(101) surface of α-cristobalite SiO$_{2}$ with 4.9 Q³ silanols/nm², gain peak (mostly the O-H stretch of weakly hydrogen-bonded OH bonded to Si) in the infrared difference spectrum (after less before, reacting groups only, field normal to the surface, 20 cm-1 line width) of the step O-Ru(C5H5)(CO)2* + H2O → O-Ru(OH)(CO)2* + CpH (earlier: RuCpEt(CO)2 binds at O-H and loses Et as C2H6), 1.6 nm² cell by r2SCAN+rVV10 (remark: not checked against measurements; the product may have lower forms) → IR band strength gained per cell, quoted for a single line with the same peak height 10 km/mol
bare W(110), gain peak (mostly the C-O stretch of CO bonded to Mo; the higher in wavenumber of 2 such) in the infrared difference spectrum (after less before, reacting groups only, field normal to the surface, 20 cm-1 line width) of the step Mo(CO)6 → Mo(CO)5* + CO*, 1.1 nm² cell by r2SCAN+rVV10 (remark: not checked against measurements; the product may have lower forms) → IR band strength gained per cell, quoted for a single line with the same peak height 630 km/mol
NH$_{2}$/H-terminated GaN(10$\bar{1}$0) (one NH$_{2}$ on each surface Ga, one H on each surface N), gain peak (mostly the N-H stretch of weakly hydrogen-bonded NH bonded to three Ga) in the infrared difference spectrum (after less before, reacting groups only, field normal to the surface, 20 cm-1 line width) of the step N-H* + SiMe3(NMe2) → N-SiMe3* + HNMe2, 1.0 nm² cell by r2SCAN+rVV10 (remark: not checked against measurements; the product may have lower forms) → IR band strength gained per cell, quoted for a single line with the same peak height 4.6 km/mol
clean Si(100)-p(2×2) with buckled dimers, gain peak (mostly the rock of CH3 bonded to N; the lower in wavenumber of 2 such) in the infrared difference spectrum (after less before, reacting groups only, field normal to the surface, 20 cm-1 line width) of the step SiMe3(NMe2) → SiMe3* + NMe2*, 1.2 nm² cell by r2SCAN+rVV10 (remark: not checked against measurements; the product may have lower forms) → IR band strength gained per cell, quoted for a single line with the same peak height 2.2 km/mol
β-Si3N4(0001) with 6.0 NH2 and 6.0 NH per nm², gain peak (mostly the antisymmetric Si-N stretch of NH bonded to two Si) in the infrared difference spectrum (after less before, reacting groups only, field normal to the surface, 20 cm-1 line width) of the step N-H* + SiPh(OMe)3 → N-SiPh(OMe)2* + MeOH, 1.5 nm² cell by r2SCAN+rVV10 (remark: not checked against measurements; the product may have lower forms) → IR band strength gained per cell, quoted for a single line with the same peak height 110 km/mol
clean (0001) face of α-phase Al$_{2}$O$_{3}$, gain peak (mostly the C-H stretch of CH3 bonded to N; the lower in wavenumber of 2 such) in the infrared difference spectrum (after less before, reacting groups only, field normal to the surface, 20 cm-1 line width) of the step SiMe2(NMe2)2 → SiMe2(NMe2)* + NMe2*, 1.4 nm² cell by r2SCAN+rVV10 (remark: not checked against measurements; other bonds also changed, which the equation doesn't show; the product may have lower forms) → IR band strength gained per cell, quoted for a single line with the same peak height 86 km/mol
pristine Cu(100), gain peak (mostly the umbrella of CH3 bonded to Si) in the infrared difference spectrum (after less before, reacting groups only, field normal to the surface, 20 cm-1 line width) of the step SiMe3(NMe2) → SiMe3* + NMe2*, 1.0 nm² cell by r2SCAN+rVV10 (remark: not checked against measurements; the product may have lower forms) → IR band strength gained per cell, quoted for a single line with the same peak height 1.3 km/mol
hydroxylated m-HfO$_{2}$($\bar{1}$11) with 2.3 terminal and 2.3 bridging OH groups per nm², gain peak (mostly the O-H stretch of hydrogen-bonded OH bonded to two Hf; the highest in wavenumber of 3 such) in the infrared difference spectrum (after less before, reacting groups only, field normal to the surface, 20 cm-1 line width) of the step O-H* + TaCl5 → O-TaCl4* + HCl, 1.3 nm² cell by r2SCAN+rVV10 (remark: not checked against measurements; the product may have lower forms) → IR band strength gained per cell, quoted for a single line with the same peak height 260 km/mol